Calculated properties

monoclinic HfO₂(001) after amination, with bridge-bonded NH₂ at 3.8 nm⁻² and bridge-bonded OH at 3.8 nm⁻², surface Hf atom (bonded to 5 O and N, and to Cl of the adsorbate; 1.2 Å below the adsorbate-free surface's top heavy atom) beside intact adsorbed MoO2Cl2, coverage 0.95 per nm²
functional: PBEsol ΔSCF on r²SCAN+rVV10 geometries
remark: its lab check passed, but had no case like this; the surface is metastable, as it has a lower form; its calibration, in a metal, may not carry over; less sure for a transition metal in a compound
EB(Hf 4f7/2) (adsorbate-free surface E_vac = 0, calibrated to one experimental line): 20.43 eV